Calculated properties

crystal & space group & theory & remark & result \\
\hline
LaTi2Zn & P4mm & DFT-PBEsol & - & elastic constant C13 68.72 GPa; elastic constant C33 110.8 GPa; elastic constant C44 46.41 GPa; Drude plasma energy (mean over directions) 4.269 eV; Drude plasma energy (in the basal plane) 4.628 eV; Drude plasma energy (along c) 3.439 eV \\
Cs2AuF & R-3m & WC & - & elastic constant C13 14.04 GPa; elastic constant C33 29.71 GPa; elastic constant C44 11.95 GPa; Poisson's ratio (Hill average) 0.326; longitudinal speed of sound in a polycrystal 2.054 km/s; transverse speed of sound in a polycrystal 1.043 km/s \\
Ti4NbCo & P4/mmm & DFT-HSE06 & - & elastic constant C13 109.1 GPa; elastic constant C33 179.6 GPa; elastic constant C44 71.00 GPa; largest spin moment on one atom 1.680 μB; Poisson's ratio (Hill average) 0.314; longitudinal speed of sound in a polycrystal 6.022 km/s \\
CsPbSb & R3m & DFT-PBEsol & - & elastic constant C13 13.05 GPa; elastic constant C33 30.03 GPa; elastic constant C44 12.13 GPa; Poisson's ratio (Hill average) 0.288; longitudinal speed of sound in a polycrystal 2.345 km/s; transverse speed of sound in a polycrystal 1.280 km/s \\
TiVI6 & P-31m & rVV10 & not the ground state & elastic constant C13 6.52 GPa; elastic constant C33 38.67 GPa; elastic constant C44 4.96 GPa; largest spin moment on one atom 2.269 μB; Poisson's ratio (Hill average) 0.274 \\
Zr2InC & R-3m & DFT-PBEsol & - & elastic constant C13 65.05 GPa; elastic constant C33 226.6 GPa; elastic constant C44 70.21 GPa; Drude plasma energy (mean over directions) 3.863 eV; Drude plasma energy (in the basal plane) 4.415 eV; Drude plasma energy (along c) 2.405 eV \\
VTaMoRu & P4mm & DFT-PBEsol & - & elastic constant C13 159.2 GPa; elastic constant C33 460.6 GPa; elastic constant C44 87.78 GPa; Drude plasma energy (mean over directions) 4.393 eV; Drude plasma energy (in the basal plane) 4.420 eV; Drude plasma energy (along c) 4.337 eV \\
Sr4PbTe5 & I4/mmm & DFT-PBEsol & - & elastic constant C13 9.94 GPa; elastic constant C33 90.97 GPa; elastic constant C44 13.20 GPa; Poisson's ratio (Hill average) 0.256; longitudinal speed of sound in a polycrystal 3.445 km/s; transverse speed of sound in a polycrystal 1.973 km/s \\